When monoclinic Nb2MoSe2S4 in Cm is calculated with HSE06, the theoretical VBM–CBM gap is 0.00 eV.
When monoclinic Cs2AgF3 in C2/c is calculated with r2SCAN, the mean Bader effective charge QB of Cs is 0.90 e, the mean Bader effective charge QB of Ag is 0.67 e and the mean Bader effective charge QB of F is -0.82 e.
We ran r2SCAN on LiVSeS in P-3m1 and found that its VB1–VB2 splitting in the spin channel of the VBM is 0.00 eV.
We ran r2SCAN on trigonal HfV8W3 in P3m1 and found that its E_f is -0.04 eV atom⁻¹.
We ran r2SCAN on tetragonal NiRu3Ir12 in P4/mmm and found that its logarithmic derivative of the magnetic moment with respect to volume is 6.83 and its bulk modulus B is 355 GPa.
We ran r2SCAN on rhombohedral Hf8C5N3 in R-3m and found that its shortest Hf–C distance is 2.29 Å and its shortest Hf–N distance is 2.31 Å.
When rhombohedral BaNi3(CO3)4 in R32 is calculated with r2SCAN+U, the size of the Ni NMR quadrupolar coupling CQ is 5.79 MHz and the maximum nickel nuclear quadrupole resonance (NQR) frequency is 2.90 MHz.
When triclinic Pd4AgAu2 in P1 is calculated with r2SCAN, the mean atoms-in-molecules (AIM) basin volume for Pd is 15.5 Å3, the mean atoms-in-molecules (AIM) basin volume for Ag is 15.1 Å3 and the mean atoms-in-molecules (AIM) basin volume for Au is 17.3 Å3.
We ran r2SCAN on BaCuScSeS2 in Cmcm and found that its theoretical smallest valence-to-conduction band separation at the same k-point is 1.11 eV.
We ran r2SCAN+rVV10 on triclinic C8H19ClGaN in P-1 and found that its V/N is 8.7 Å³ per atom.
When CaScFe2Si2C in Cm is calculated with r2SCAN, the V/N is 14.8 Å³ per atom.
When tetragonal Pd2PtSn in P4/mmm is calculated with HSE06, the theoretical VBM–CBM gap is 0.00 eV.
We ran r2SCAN+rVV10 on Ag2SeBr8 in P-1 and found that its VB1–VB2 splitting is 0.26 eV.
When monoclinic W2Ni3Pt4 in C2/m is calculated with r2SCAN, the C44 is 157 GPa, the C55 is 104 GPa, the C66 is 167 GPa, the C15 is 16.9 GPa, the C25 is 2.9 GPa and the C35 is -52.4 GPa.
We ran r2SCAN+U on Mg6ZnCoO8 in P4/mmm and found that its mean atoms-in-molecules (AIM) basin volume for Mg is 4.5 Å3, its mean atoms-in-molecules (AIM) basin volume for Zn is 8.3 Å3, its mean atoms-in-molecules (AIM) basin volume for Co is 8.7 Å3 and its mean atoms-in-molecules (AIM) basin volume for O is 13.3 Å3.
We ran r2SCAN+rVV10 on orthorhombic CsLi2I2Cl in Cmcm and found that its E_above_hull is 28 meV/atom, its atomization energy per atom is 3.11 eV atom⁻¹, its ρ is 3.58 g/cm3 and its ΔEf with SOC is -1.727 eV atom⁻¹.